Calculated properties

Q: What does r²SCAN give for LaIrCuIn5 in Imm2?
A: The interband ε2 (0.5 eV) is 46, the interband ε2 (0.75 eV) is 40, the interband ε2 (1 eV) is 45, the interband ε2 (1.25 eV) is 38, the interband ε2 (1.5 eV) is 30 and the interband ε2 (2 eV) is 23.

Q: What does r²SCAN give for Y2PdAgGa4 in Amm2?
A: The interband ε2 (0.5 eV) is 41, the interband ε2 (0.75 eV) is 38, the interband ε2 (1 eV) is 41, the interband ε2 (1.25 eV) is 28, the interband ε2 (1.5 eV) is 27 and the interband ε2 (2 eV) is 19.

Q: What does r²SCAN give for tetragonal PdCu₂Zn in I4̄m2, #119?
A: The interband ε2 (0.5 eV) is 34, the interband ε2 (0.75 eV) is 18, the interband ε2 (1 eV) is 18, the interband ε2 (1.25 eV) is 14, the interband ε2 (1.5 eV) is 13 and the interband ε2 (2 eV) is 12.

Task: estimate the r²SCAN result for cubic W₆AlSi in Pm3̄, #200.
Answer: interband ε2 (3 eV) 22 and interband ε2 (5 eV) 16

Task: estimate the r²SCAN result for CaAuSi in Imm2.
Answer: interband ε2 (3 eV) 16 and interband ε2 (5 eV) 6.8

Task: estimate the r²SCAN result for orthorhombic Zr₃Ti₂Zn₃ in Immm, #71.
Answer: interband ε2 (0.5 eV) 42, interband ε2 (0.75 eV) 42, interband ε2 (1 eV) 38, interband ε2 (1.25 eV) 33, interband ε2 (1.5 eV) 27 and interband ε2 (2 eV) 22

Task: estimate the r²SCAN result for tetragonal ordered Ta₀.₅Nb₂.₅Mo₂ in P4/mmm, #123.
Answer: interband ε2 (0.5 eV) 96, interband ε2 (0.75 eV) 45, interband ε2 (1 eV) 27, interband ε2 (1.25 eV) 25, interband ε2 (1.5 eV) 25 and interband ε2 (2 eV) 22

Q: What does r²SCAN give for Pd3AuAl2 in P21/m?
A: The interband ε2 (0.5 eV) is 66, the interband ε2 (0.75 eV) is 48, the interband ε2 (1 eV) is 53, the interband ε2 (1.25 eV) is 39, the interband ε2 (1.5 eV) is 27 and the interband ε2 (2 eV) is 12.

Task: estimate the r²SCAN result for hexagonal ScAuGe in P6̄m2, #187.
Answer: interband ε2 (3 eV) 19 and interband ε2 (5 eV) 8.5

Q: What does r²SCAN give for tetragonal La₂Rh₅InB₂ in P4/mbm, #127?
A: The interband ε2 (3 eV) is 14 and the interband ε2 (5 eV) is 13.

Q: What does r²SCAN give for orthorhombic YRuIn₄ in Pmma, #51?
A: The interband ε2 (3 eV) is 18 and the interband ε2 (5 eV) is 9.0.

Task: estimate the r²SCAN result for tetragonal Ti₂Pd₃Ag in P4mm, #99.
Answer: interband ε2 (0.5 eV) 34, interband ε2 (0.75 eV) 21, interband ε2 (1 eV) 19, interband ε2 (1.25 eV) 17, interband ε2 (1.5 eV) 19 and interband ε2 (2 eV) 20